- Na3Cu2FeO6 (C2/m), gap: HSE06, wavelength: 257, period: 104, width: 31, height: 155: r2SCAN+U with the gap of HSE06, with independent particles film's refractive index n at 257 nm 1.31, film's extinction coefficient k at 257 nm 1.12